Computed values

compound & symmetry & method & result \\
\hline
cubic TlYbLi$_{2}$ & Fm$\bar{3}$m & DFT (r2SCAN) & atomic volume 21 Å³ per atom \\
monoclinic Hg$_{2}$Sb$_{3}$Cl & C2/c & hybrid DFT (HSE06) & theoretical band gap E$_{g}$ 1.2 eV \\
SnClF & Pnma & r2SCAN+rVV10 & frequency of the lowest Γ-point optical mode 10 1/cm; highest zone-centre phonon wavenumber with the longitudinal-optical (LO) correction 394 1/cm \\
cubic Na$_{3}$SbO$_{3}$ & I$\bar{4}$3m & DFT (r2SCAN) & atomic volume 15 Å³ per atom \\
tetragonal AlMoNb$_{2}$ & P4$_{2}$/mmc & DFT (r2SCAN) & magnetic moment 0.0 μB/atom \\
orthorhombic Pt$_{2}$MgCa$_{2}$ & Immm & DFT (r2SCAN) & formation energy from the elements -0.9 eV per atom \\
orthorhombic LuSeI & Pmmn & r2SCAN+D4 & minimum VB1–VB2 splitting over states near the VBM 0.03 eV; hole effective mass in the lightest direction 0.31 m0; highest hole effective mass in any crystal direction 2.07 m0; separation ΔE between the top valence band and the next lower band at the hole band edge 0.10 eV; in-plane m*$_{e}$,max/m*$_{e}$,min 4.2; smallest principal electron effective mass in the layer plane 0.30 m0 \\
TmPtGa & Pnma & PBEsol, harmonic & maximum phonon frequency (PBEsol) 214 1/cm; most negative imaginary-mode wavenumber calculated with the PBEsol functional (0 if none) 0 1/cm; lowest non-acoustic phonon frequency at Γ using the PBEsol functional (negative values denote imaginary modes) 46 1/cm; mean vibration frequency ⟨ω⟩ of platinum atoms with the PBEsol functional 97 1/cm; one-dimensional root mean square displacement of platinum atoms at 298 K (PBEsol) 0.083 angstrom; one-dimensional root mean square displacement of platinum atoms at 0 K (PBEsol) 0.0324 angstrom \\